First-principles data

## rhombohedral scandium fluoride (space group R-3c), neutral scandium vacancy (VSc), F-rich limit, 32-atom supercell
PBEsol results
defect formation energy: 3.40 eV